DFT results

At the HISS level, a Ge vacancy near the interface of HfO2/SiO2 on Si0.5Ge0.5(001) pseudomorphically strained to Si (1.7 Å into the Si0.5Ge0.5 from interface 1, the upper (001) face of Si0.5Ge0.5 against SiO2, at a site bonded to 4 Si, Fermi level at the VBM of Si0.5Ge0.5, against Ge) (remark: one site in one model; includes a wider rearrangement of the stack; not checked against measurements) shows a defect formation energy in charge state 0 of 3.56 eV and a defect formation energy in charge state -1 of 3.98 eV.
According to r2SCAN+rVV10//rev-vdW-DF2, IrCp adsorbed on Ir(100) (remark: the same calculation in rev-vdW-DF2 missed its lab check) has an E_f [reference phases: Ir(s), CH4(g), H2(g)] of 4.31 eV.
According to HSE06 hybrid DFT, H interstitial defect in the vicinity of the monoclinic ZrO2(001)/a-SiO2 interface (6.8 Å into the amorphous SiO2 from interface 2, bonded to 1 O at charge +1, bonded to 1 Si at charge -1, Fermi level at the VBM of monoclinic ZrO2, against H2 molecules) (remark: one site in one model; not checked against measurements) has a defect formation energy in charge state 0 of 2.35 eV and a defect formation energy in charge state -1 of 6.04 eV.
According to optB88-vdW//rev-vdW-DF2, CH2 on Mo(321) with 7.2 preadsorbed CH3 per nm² (1.11 nm² cell) (remark: the same calculation in rev-vdW-DF2 missed its lab check on clean surfaces; the search may have missed a lower arrangement of the layer) has a formation energy ΔE_f with respect to gaseous CH4 and H2 of 0.39 eV and a change in adsorbate binding energy from the clean surface (positive = weakened, negative = strengthened) of 0.00 eV.
At the HSE06 hybrid DFT level, an O vacancy near the interface of GeO2 on Ge(111) (2.3 Å into the amorphous GeO2 from interface 1, at a site bonded to 2 Ge, Fermi level at the VBM of Ge, against O2 molecules) (remark: one site in one model; not checked against measurements) shows a defect formation energy in charge state +2 of 4.31 eV, a defect formation energy in charge state +1 of 3.84 eV and a defect formation energy in charge state 0 of 2.94 eV.
At the RPBE//rev-vdW-DF2 level, TaI2 adsorbed on Al-terminated Al3Ta(110) precovered with 9.3 C per nm² (1.4 nm² cell) (remark: the same calculation in rev-vdW-DF2 missed its lab check on clean surfaces; the surface itself rearranges; the layer rearranges into a lower form than its reference; a pose with a barely broken bond is lower; an adsorbed state may be short-lived; the layer has a lower arrangement that the search missed; the search may have missed a lower arrangement of the layer; may include a further rebuilding of the surface) shows an E_f [reference phases: Ta(s), HI(g), H2(g)] of -3.63 eV.
According to optB88-vdW//rev-vdW-DF2, CH3CH(CH3)NCHCNCH(CH3)CH3 on the mixed cobalt/silicon-terminated CoSi2 (110) surface (remark: the same calculation in rev-vdW-DF2 missed its lab check) has an E_f [CH4(g)/NH3(g)/H2(g) reference] of 5.54 eV.
At the r2SCAN+rVV10//rev-vdW-DF2 level, Rh(C2H4)2Cp adsorbed on Rh(211) precovered with 11.2 H per nm² (1.78 nm² cell) (remark: the same calculation in rev-vdW-DF2 missed its lab check on clean surfaces; the slab's lower magnetic state isn't used) shows a formation energy (against Rh(C2H4)2Cp(g)) of -2.90 eV and a change in adsorbate binding energy from the clean surface (positive = weakened, negative = strengthened) of 0.60 eV.
According to r2SCAN+rVV10//rev-vdW-DF2, C2H5 on the dmpd-covered Ru(0001) surface (1.3 dmpd nm⁻²) (1.59 nm² cell, dmpd: 2,4-dimethylpentadienyl) (remark: the same calculation in rev-vdW-DF2 missed its lab check on clean surfaces) has a formation energy ΔE_f with respect to gaseous CH4 and H2 of 0.90 eV.
At the rev-vdW-DF2 level, OH on Al/Rh-terminated RhAl(110) with 6.9 preadsorbed Al(CH3) per nm² (1.01 nm² cell) (remark: this method missed its lab check on clean surfaces; the surface itself rearranges; the layer rearranges into a higher form than its reference, and a lower one may exist; an adsorbed state may be short-lived) shows a formation energy ΔE_f with respect to gaseous H2O and H2 of -0.03 eV and a change in adsorbate binding energy from the clean surface (positive = weakened, negative = strengthened) of 0.65 eV.
According to HISS, C on Si's site near the interface of SiO2 on 4H-SiC(11-20) (3.8 Å into the 4H-SiC from interface 1, at a site bonded to 4 C, Fermi level at the VBM of 4H-SiC, against graphite and Si) (remark: one site in one model; not checked against measurements) has a defect formation energy in charge state 0 of 4.21 eV.
At the optB88-vdW//rev-vdW-DF2 level, adsorbed Al(CH3)2Cl2 on the Al-terminated ZrAl3(110) slab in the D0₂₃ structure (remark: the same calculation in rev-vdW-DF2 missed its lab check) shows a formation energy w.r.t. Al(s) + CH4(g) + HCl(g) + H2(g) of -3.14 eV.